{"compound": "B1 Ru1 Ta1", "space_group": "Pmma, No. 51", "system": "neutral ruthenium vacancy (V_Ru) (3-fold site), 36 atoms per supercell, pure elements as reference", "method": "DFT (PBEsol)", "energy of formation [eV]": 2.6}
{"compound": "In1 S2 Si1 Te1", "system": "2D sheet", "method": "r2SCAN meta-GGA", "harmonic mean of the directional hole effective masses [m_e]": 0.684}
{"compound": "LaAu2GaSi", "space_group": "P4/nmm", "system": "neutral Si vacancy, 40-atom cell, from the pure elements", "method": "PET-OMat-S (machine-learned potential)", "energy of formation [eV]": 1.5}
{"compound": "ordered ZnAl₁.₅In₀.₅SiN₄", "space_group": "C2, No. 5", "method": "r2SCAN meta-GGA", "electron effective mass [m_e]": 0.30}
{"compound": "Pb7S4Se3", "space_group": "C2/m", "system": "neutral S vacancy (site 2 of 2), 42-atom cell, from the pure elements", "method": "HSE06 hybrid DFT", "energy of formation [eV]": 2.3}
{"compound": "Au2 In3 Pd3", "space_group": "P6₃/mcm, No. 193", "system": "mercury atom occupying a gold lattice site (Hg_Au), 1 of 8 replaced", "method": "r2SCAN meta-GGA", "length of lattice vector a [Å]": 7.968, "cell parameter along the c axis [Å]": 5.510, "relative variation of the volume per atom [%]": 0.480}
{"compound": "Fe2Co3Pd3", "space_group": "P3m1", "method": "DFT (PBEsol)", "remark": "without LO-TO splitting", "maximum zone-center phonon frequency (no LO-TO splitting) [cm⁻¹]": 276}
{"compound": "Pd3 S2 (0001)", "space_group": "R32, No. 155", "system": "10.3 Å thick", "method": "HSE06 hybrid DFT", "DOS near E_F (about ±0.2 eV) [states/eV per atom]": 0.346}
{"compound": "Ag1 As1 Ga2 S1 Se1", "space_group": "C222₁, No. 20", "method": "HSE06 hybrid DFT", "remark": "doubtful: it includes the strain energy of another functional's geometry", "formation energy referenced to the I4̄m2 phases of AgGa₂AsSe₂ and AgGa₂AsS₂ [meV/atom]": -1.484}
{"compound": "Al1 F6 Mn1 Tl1", "space_group": "P312, No. 149", "system": "neutral aluminum self-interstitial (Alᵢ), 27-atom supercell", "method": "r2SCAN+rVV10", "total magnetic moment per cell [Bohr magnetons]": 14, "maximum local spin moment [Bohr magnetons]": 4.395}
{"compound": "Ga9NAs8", "space_group": "P31m", "system": "neutral Ga vacancy (site 3 of 4), 36-atom cell, from the pure elements", "method": "DFT (PBEsol)", "remark": "doubtful", "energy of formation [eV]": 3.0}
{"compound": "Ga3Al2As2Sb3", "space_group": "I-4m2", "system": "(100) surface, 8.4 Å film", "method": "HLE17", "remark": "doubtful: the cells may differ in a second way, such as a distortion that only some of them made, so their differences needn't come from the stated change", "ionization potential [eV]": 5.9}
{"compound": "MnNiZn6", "space_group": "P4/mmm", "method": "DFT (PBEsol)", "net magnetic moment μ [Bohr magnetons per atom]": 0.4}
{"compound": "Ba2SnBi2", "space_group": "Cmc21", "system": "(100) surface, 4.7 Å film", "method": "r2SCAN meta-GGA", "γ_surf [J/m^2]": 0.5}
{"compound": "Sn3CuO4", "system": "F substituting for O (next to 4 Sn) in a sheet, 1 in 16", "method": "r2SCAN meta-GGA", "substitution energy E_sub [eV]": -1.1}
{"compound": "As4 Be1 Sn2 Zn1 (100)", "space_group": "I4̄, No. 82", "system": "14.3 Å thick", "method": "HSE06 hybrid DFT", "ionization potential [eV]": 5.2}
{"compound": "Co4 Cu1 Se8", "space_group": "F4̄3m, No. 216", "method": "DFT (PBEsol)", "cell volume per atom [Å³/atom]": 18}
{"compound": "Au2 Pd1 Sn6 (100)", "space_group": "C2/m, No. 12", "system": "20.2 Å thick", "method": "HSE06 hybrid DFT", "WF [eV]": 4.4}
{"compound": "Mg2GeO4", "space_group": "Fd-3m", "system": "Si substituting for Ge, 1 in 8", "method": "HSE06 hybrid DFT", "theoretical width of the largest electronic gap close to E_F [eV]": 5.380, "theoretical energy of the lowest unoccupied state relative to the highest occupied state [eV]": 5.380, "experimental value": "Mg2GeO4 (spinel, Fd-3m): optical gap = 5.1 eV (film, spectroscopic ellipsometry)"}
{"compound": "Bi2 La6 Zn1", "space_group": "P6̄2m, No. 189", "method": "r2SCAN meta-GGA", "cell volume per atom [Å³/atom]": 33}
{"compound": "T-YNbO₄ (101)", "system": "4.7 Å thick", "method": "HSE12s", "ionization potential [eV]": 7.0}
{"compound": "Ni2 Si3 V1", "space_group": "P4̄m2, No. 115", "method": "r2SCAN+SOC", "DOS near E_F (about ±0.4 eV) [states/eV per atom]": 0.590}
{"compound": "double perovskite CaHe₂ZrF₆", "system": "neutral zirconium vacancy (V_Zr), 40-atom supercell", "method": "DFT (PBEsol)", "total magnetic moment per cell [Bohr magnetons]": 4}
{"compound": "Al4 Ir3 (0001)", "space_group": "R3̄m, No. 166", "system": "6.7 Å thick", "method": "DFT-LDA", "DOS near E_F (about ±0.2 eV) [states/eV per atom]": 0.410}